Calculated properties

Task: estimate the r2SCAN on HSE06 geometries result for a missing P atom ($\mathrm{v_{P}}$) in zinc-blende GaP (charge +2, spin 1/2, about C3v symmetry, nucleus: Ga with 4 P at 2.35 to 2.40 Å, 6.84 Å from the atom with the most spin, mean of 3 alike) (remark: this charge is never the stable one; rough, as it's sensitive to the k-mesh; the isotropic part lacks core polarization; in a test radical the isotropic part was over 25% off the all-electron value).
Answer: isotropic ⁶⁹Ga hyperfine coupling a 6.85 MHz and axial ⁶⁹Ga hyperfine coupling b (A∥ = a + 2b) 1.38 MHz

Task: estimate the optB88-vdW//rev-vdW-DF2 result for SiH3OC(CH3)(CHC(CH3)(O)) adsorbed on Ru(10-11) (remark: the same calculation in rev-vdW-DF2 missed its lab check; a lower, chelated state may have been missed; some starts fell apart, so it may be short-lived).
Answer: adsorption energy (negative if bound) -1.21 eV and formation energy (against CH4(g), H2O(g), SiH4(g) and H2(g)) 3.79 eV

Task: estimate the LAK + Boltzmann transport result for fcc Cu(111) with one adsorbed N atom per cell (89 Å² surface cell) (remark: the same calculation in r2SCAN missed its lab check).
Answer: diffuseness 1 - p of electron scattering (share of drift momentum lost, 0 if specular) 0.545, added resistivity times thickness per surface of a thick film 6.40 μΩ cm nm, diffuse-scattering cross-section per defect 30.3 Å² and rise in resistivity times thickness over the clean surface's, scaled to one defect per nm² 3.56 μΩ cm nm

Task: estimate the scalar-relativistic LDA result for the isolated neutral Sc–Fe diatomic system (lowest electronic state found, relative to the separated-atom limit) (remark: not checked against measurements).
Answer: interaction energy (1.8 Å apart) -4.743 eV

Q: What does ωB97M-V//ωB97X-D3(BJ) give for the gas-phase dissociative electron attachment e⁻ + SeH(vinyl) → Se(vinyl)⁻ + H (remark: not checked against measurements)?
A: The thermochemical threshold energy at 0 K is 1.05 eV.

Q: What does r2SCAN + Boltzmann transport with a constant mean free path give for the strontium tin phosphide SrSnP (P4/nmm) (r2SCAN-relaxed structure) (remark: this method missed its lab check; without dispersion, so weakly bound layers or chains may lie too far apart; so anisotropic that a polycrystal's value can lie far from the mean)?
A: The ordinary weak-field Hall coefficient at 295 K (negative if electron-like) (field along a) is -1.06 ×10⁻¹⁰ m³/C, the ordinary weak-field Hall coefficient at 295 K (negative if electron-like) (field along c) is -3.61 ×10⁻¹⁰ m³/C and the ordinary weak-field Hall coefficient at 295 K (negative if electron-like) (averaged over directions) is -1.91 ×10⁻¹⁰ m³/C.

Q: What does ωB97M-V//ωB97X-D3(BJ) give for the reaction MoHF$_4$⁺(g, rearranged) → MoF$_4$⁺(g) + H(g) (remark: not checked against measurements; spin-contaminated; lacks the spin-orbit correction)?
A: The dissociation energy at 0 K is 2.06 eV.

Q: What does DFT (r2SCAN) give for a gallium dangling bond back-bonded to three nitrogen atoms near the interface of SiO$_2$ on polar GaN faces (0.7 Å into the GaN from interface 1, the Ga face, (0001), of GaN against SiO2, total charge 0, reaction: Ga-H + H2O → Ga-OH + H2) (remark: one path at one site in one model; an end point may not be fully relaxed; more than one step, with one saddle converged; not checked against measurements)?
A: The energy of the transition state relative to the neutral passivated site alone and H2O in the gas is 0.86 eV.

Task: estimate the CCSD(T)//ωB97X-D3(BJ) result for the gas-phase dissociative ionization e⁻ + InH(NEtMe) → InH⁺ + NEtMe + 2 e⁻ (remark: not checked against measurements).
Answer: thermochemical threshold energy at 0 K 9.14 eV

Task: estimate the rev-vdW-DF2 result for the reaction AlH(iPr-amd)* → AlH* + iPr-amd* on Al/Co-terminated CoAl(110) (iPr-amd: N,N'-diisopropylacetamidinate) (remark: this method missed its lab check; a much lower path may exist; DFT didn't follow the whole path).
Answer: activation barrier from the adsorbed reactant 2.41 eV

Task: estimate the r2SCAN+rVV10 result for an isolated slab with 5 metal-atom layers built from bulk P21/c ZrO$_2$ in the (111) orientation (3 H$_2$O(ads) per side per cell, cell area 49 Å²) (remark: not checked against measurements).
Answer: mean cation Bader charge in cation layer 1 (counted from the surface, mean of both faces) 2.68 e, mean cation Bader charge in cation layer 2 (counted from the surface, mean of both faces) 2.67 e and mean cation Bader charge in cation layer 3 (counted from the surface, mean of both faces) 2.67 e

Q: What does hybrid DFT (HSE06) give for a substitutional P impurity at the Li site ($\mathrm{P_{Li}}$) in ferroelectric LiNbO$_3$ (R3c)?
A: The distance from the P atom to its nearest neighbour, O (charge 0) is 1.67 Å and the displacement of the P atom from the lattice site (charge 0) is 1.01 Å.

Task: estimate the hybrid DFT (HSE06) result for one N atom replacing one O atom in amorphous In-Ga-Zn oxide (In:Ga:Zn atomic ratio 1:4:1) (Ga–O bond distances of 1.83, 1.92 and 2.15 Å at this oxygen site before the defect is introduced) (remark: a learned potential made the glass; not checked against measurements, and a related check on crystals missed; a single hole may be bound too weakly; one site in one model).
Answer: transition level below conduction band (0/-1) 1.31 eV and transition level above valence band (0/-1) 1.67 eV

Q: What does r2SCAN+rVV10 give for the reaction C3H10NSi* + H2 → C3H11NSi + H* at a full inhibitor layer of hexamethyldisilazane (bound by SiMe3(NHSiMe3) → SiC3H10N* + SiC3H9*; 1.3 per nm²) on bare Mo(110) (1.54 nm² cell)?
A: The H-N distance at the transition state (a bond that the reaction forms) is 1.36 Å, the H-H distance at the transition state (a bond that the reaction breaks) is 2.12 Å, the N-Mo distance at the transition state (a bond that the reaction breaks, shorter of two) is 2.22 Å, the N-Mo distance at the transition state (a bond that the reaction breaks, longer of two) is 2.56 Å, the lower bound on the transition state's imaginary frequency is 1367 cm-1 and the zero-point correction to the transition-state energy (relative to the separated reactants) is 0.04 eV.

Q: What does LAK on r2SCAN geometries give for a Ga atom (neighbours O at 1.83, 1.89, 1.93, 2.02 and 2.07 Å; nearest metal Ga at 2.90 Å; 5.22 Å from the defect) at an O vacancy (charge +1; the missing O was bonded to 3 Ga; nearest metals Ga at 1.9 Å, Ga at 2.3 Å, Ga at 2.5 Å, Ga at 2.7 Å and Ga at 2.9 Å) in Ga$_2$O$_3$ with an amorphous structure (remark: not checked against measurements; a learned potential made the glass; the structure isn't a minimum in HSE06; the isotropic part lacks core polarization; this form is never the stable one in HSE06)?
A: The isotropic ⁶⁹Ga hyperfine coupling is 46.6 MHz, the principal ⁶⁹Ga hyperfine value (smallest in size) is 45.5 MHz, the principal ⁶⁹Ga hyperfine value (middle in size) is 45.7 MHz and the principal ⁶⁹Ga hyperfine value (largest in size) is 48.7 MHz.

Q: What does DFT (r2SCAN) give for an O atom (bonded to 4 Zn; 3.42 Å from the defect) at an O vacancy holding two H (charge +2; as one H on metal and a hydroxyl; the missing O was bonded to 1 In and 3 Zn; nearest metals Zn at 1.9 Å, Zn at 2.2 Å, In at 2.3 Å, Zn at 2.8 Å and Zn at 3.1 Å) in amorphous indium zinc oxide with an atomic In:Zn ratio of 1:5 (remark: not checked against measurements; a learned potential made the glass; without the cell's charged background, about 0.2 eV higher per unit of positive charge; with the core hole its sign may differ)?
A: The initial-state O 1s binding-energy shift (relative to its element's mean in the defect-free film) is -0.16 eV and the initial-state O 1s binding-energy shift (relative to the same atom without the defect) is 0.02 eV.

Q: What does r2SCAN on HSE06 geometries give for a vacancy–N defect pair ($\mathrm{v_{O}}$–$\mathrm{N_{O}}$) in ordered Hf$_{0.5}$Zr$_{0.5}$O$_2$ (Pc) (polar orthorhombic phase, Hf and Zr in alternate (001) planes, charge 0, spin 1/2, on the O site with 1 Hf and 2 Zr at a mean 2.11 Å and the O site with 2 Hf and 2 Zr at a mean 2.19 Å, about C1 symmetry, nucleus: Zr with 6 O at 2.10 to 2.22 Å, with the most spin) (remark: the isotropic part lacks core polarization; in a test radical the isotropic part was over 25% off the all-electron value)?
A: The axial ⁹¹Zr hyperfine coupling b (A∥ = a + 2b) is -15.6 MHz.

Task: estimate the HSE06 ΔSCF on r2SCAN geometries result for a Na–In defect pair ($\mathrm{Na_{i}}$–$\mathrm{In_{Si}}$) in diamond cubic Si (Fd-3m) (charge 0, atom: In with 4 Si at 2.45 to 2.61 Å and 1 Na at 2.59 Å, part of the defect) (remark: such values missed their lab check, which had only other elements; one k-point can split like atoms by about 0.3 eV).
Answer: core-level In 3d binding-energy shift (relative to In on Si's site at charge -1) 0.60 eV

Q: What does harmonic transition-state theory on r2SCAN+rVV10//rev-vdW-DF2 give for NH$_2$* → NH* + H* on Ir(111) precovered with 7.8 × 10¹⁴ NH cm⁻² (surface cell area 1.03 nm²) (remark: the same calculation in rev-vdW-DF2 missed its lab check on clean surfaces' barriers; the barrier may be far too high, as the path may not begin at the reactant's lowest pose; the layer rearranges into a higher form than its reference, and a lower one may exist; the barrier may be too low, as DFT didn't follow the whole path)?
A: The log10 of the forward rate constant in s⁻¹ (200 °C) is -4.4, the log10 of the forward rate constant in s⁻¹ (300 °C) is -1.4, the log10 of the forward rate constant in s⁻¹ (400 °C) is 0.7 and the log10 of the backward rate constant in s⁻¹ (300 °C, per site at unit coverages) is 0.1.

Q: What does r2SCAN+rVV10 on rescaled rev-vdW-DF2 geometries give for inward migration of O at the NbSi$_2$(10-12) surface with Si termination (O overlayer of areal density 4.9 nm⁻² (5 atoms per cell), most weakly held atom penetrating from its optimal site on the surface to its optimal site no more than 2.15 Å beneath it, remainder left adsorbed) (remark: not checked against measurements; a lower route may have been missed; the saddle leads to a state with another adatom moved)?
A: The overall barrier (without zero-point energy) is 2.06 eV.

Q: What does RPBE-D3//r2SCAN+rVV10 give for Ga(tBu)3 adsorbed on hydroxylated α-Al2O3(0001), with 15.3 bridging OH per nm² (non-dissociative adsorption, θ = 0.73 nm⁻²) (remark: not checked against measurements)?
A: The adsorption energy (negative if bound) is -0.98 eV.

Q: What does LDA + Landauer transport give for substitutional Co on Al sites at the Σ3 (112)[1-10] STGB in CsCl-structured NiAl (solute coverage of 4.98 nm⁻²) (remark: the same calculation in r2SCAN missed its lab check on pure metals' clean boundaries; the solute changed the boundary's structure; the functionals differ widely on the added resistance; what a magnetic solute adds depends strongly on the functional; the functionals differ on the solute's moment; may not be converged; its magnetic state is unsure)?
A: The specific resistance of one spin channel alone (spin up) is 1.46 fΩ m² and the specific resistance of one spin channel alone (spin down) is 1.46 fΩ m².

Q: What does HSE06 ΔSCF on r2SCAN geometries give for a Ga atom (with a share of the trapped electrons; neighbours O at 1.90, 1.91 and 1.95 Å; nearest metal In at 2.73 Å; 2.55 Å from the defect) at an O vacancy holding one H (charge -1; as H on metal; the missing O was bonded to 3 Ga; nearest metals Ga at 1.9 Å, Ga at 2.4 Å, Ga at 2.5 Å, Ga at 2.7 Å and Zn at 3.4 Å) in melt-quenched amorphous InGaZnO$_4$ (quench rate 3 K/ps) (remark: not checked against measurements; a learned potential made the glass; it may ionize in a larger cell; metals trap two of the electrons, and in HSE06 such forms are almost never as stable as charge +1; without the cell's charged background, about 0.2 eV higher per unit of positive charge)?
A: The core-level Ga 2p binding-energy shift (relative to its element's mean in the defect-free film) is -0.77 eV.

Q: What does LAK + Boltzmann transport with a constant mean free path give for Pt5TlSi (P4/mmm) (r2SCAN structure) (remark: not checked against measurements)?
A: The transverse orbital magnetoresistance Δρ/ρ (averaged over three axes, with field times mean free path at 100 T nm) is 1.6 %, the transverse orbital magnetoresistance Δρ/ρ (averaged over three axes, with field times mean free path at 1000 T nm) is 40 %, the longitudinal orbital magnetoresistance Δρ/ρ (averaged over three axes, with field times mean free path at 100 T nm) is 0.44 % and the longitudinal orbital magnetoresistance Δρ/ρ (averaged over three axes, with field times mean free path at 1000 T nm) is 12 %.

Task: estimate the HISS result for a Si dangling bond (backed by three C) with added H near the interface of Al2O3 on 4H-SiC(0001) (0.9 Å into the 4H-SiC from interface 1, the Si face, (0001), of 4H-SiC against Al2O3) (remark: one site in one model; a lower structure may be missing; the same calculation in HSE06 missed its lab check).
Answer: passivation reaction energy (negative if exothermic) exchanging atoms with H2 molecules (Fermi level at mid-gap of 4H-SiC) -1.44 eV

Task: estimate the DFT-LDA result for (Mg, Ti)-codoped w-AlN with Mg on 8.33% and Ti on 8.33% of cation sites (fully relaxed Al$_{40}$Mg$_4$Ti$_4$N$_{48}$ supercell, one special quasi-random structure) (remark: the same calculation in r2SCAN+rVV10 missed its lab check).
Answer: optical permittivity perpendicular to c 4.91 and optical permittivity along c 5.29

Task: estimate the ωB97M-V//r2SCAN+rVV10 result for the reaction Si* + TaF5(g) → [1 Ta in Si's place, with 1 F adsorbed]* + SiF4(g) at a top Si atom (originally bonded to 4 O) on amorphous SiO$_2$ with 1.4 free OH groups per square nanometre (1.45 nm² surface cell) (remark: not checked against measurements; one patch of a glass that a learned potential made; the site is in a strained three-membered ring; the surface is metastable, as it has a lower form).
Answer: reaction energy of the conversion -1.22 eV

Q: What does one-shot HSE06 on r2SCAN+rVV10 orbitals and geometries give for a Pca2_1 HfO$_2$ (001) slab in vacuum (6 cation layers) (polarization along c, 1×2 surface cell, positive and negative polar surfaces bearing 2 OH⁻ and 2 H⁺ respectively, Sc-doped (2 on Hf sites, with 1 O vacancy, per 52 Å² cell), dopants in the surface cation layer on the positive side) (remark: the same calculation in r2SCAN+rVV10 missed its lab check)?
A: The segregation energy from the film's middle (negative if favorable) is 0.022 eV per Sc.

Task: estimate the HSE06 on r2SCAN geometries result for bulk Si (Fd-3m) containing C_Si defects at a site fraction of 1.85% (9.2×10²⁰ cm⁻³) (non-SOC calculation, ordered array of neutral impurities, host at its undoped r2SCAN lattice constants) (remark: this method missed its lab check; other states lie between the host-like edges).
Answer: calculated change in the band gap on doping (between the host-like band edges) -0.009 eV

Task: estimate the r2SCAN+rVV10 result for the reaction Ta-N + H2O → Ta-OH + H-N of one molecule with one Ta-N bond in amorphous Ta3N5 (at one 2.09 Å bond picked as typical, with the attacked Ta bonded to 5 N, and the leaving N to 4 Ta at angles of 97°, 99° and 148° to the bond) (remark: barely checked against measurements; a learned potential made the glass; other bonds change too; probably about 0.2 eV too low, to judge by coupled cluster on molecules; the search is unsure in glasses with a metal; the attacked bond doesn't fully break).
Answer: transition-state energy (relative to the free gas and the empty glass) 0.23 eV and activation barrier (from the molecule's lowest state beside the bond) 0.83 eV

Task: estimate the r2SCAN+rVV10 result for wurtzite GaN with Mg on 12.5% of the cation sites and Zr on 12.5% of the cation sites (stress-free, one quasi-random Ga36Mg6Zr6N48 cell, single domain) (remark: not checked against measurements).
Answer: piezoelectric constant e33 1.71 C/m², piezoelectric constant e31 -0.57 C/m², piezoelectric constant e15 -0.28 C/m² and piezoelectric constant e31,f of a clamped film -1.28 C/m²

Task: estimate the RPBE ΔSCF on r2SCAN+rVV10 geometries result for a surface Ta atom (bonded to 5 N, and to O of the adsorbate; 0.7 Å below the adsorbate-free surface's top heavy atom; one of 2 alike) beside intact adsorbed acetylacetone (enol) on clean cubic TaN(100) in a distorted geometry (adsorbate coverage of 0.65 per nm²) (remark: its lab check passed, but had no case like this; the thin slab distorts; the surface is metastable, as it has a lower form; the slab is probably too thin, so it may be 0.4 eV off; at best metastable, as a reacted form is lower).
Answer: core-level Ta 4f7/2 binding-energy shift (relative to the substrate's own line) 0.05 eV